Calculated properties

Q: What does r2SCAN give for substitutional Ni (NiZn) in hcp Zn in #194 (on 1 of 36 sublattice sites)?
A: The cell parameter a is 2.719 Å, the cell length c is 4.334 Å and the average nearest-neighbor distance at the 12-coordinate dopant site is 2.643 Å.

Task: estimate the r2SCAN result for SnGe in F-43m.
Answer: bulk modulus K 55 GPa